At the r²SCAN+D4 level, Cd₂LiCl₅ in P3m1, No. 156 shows a magnetic moment of 0.00 Bohr magnetons per atom.

According to r²SCAN+rVV10, barium cyanate in R-3, No. 148 has a bulk elastic modulus of 52 GPa.

At the DFT (r2SCAN) level, NbKTe₂ in P6₃/mmc, No. 194 shows a calculated smallest direct gap of 0.86 eV.

According to DFT (r2SCAN), cubic double perovskite barium zinc tungstate has a static relative permittivity of 32.0. Experiment gives it a static permittivity of 28.1 (ceramic, at 8 GHz, sintered at 1340 C).